Computed values

| formula | system | method | remark | barrier to passage of the molecule through the surface layer, measured from the gas phase [eV] |
|---|---|---|---|---|
| Ru(C2H5)Cp(CO)2 adsorbed on Ru(0001) precovered with 10.1 O per nm² | 1.59 nm² surface supercell | RPBE//rev-vdW-DF2 | a rough estimate, and no saddle; the path's top lies elsewhere | 3.42 |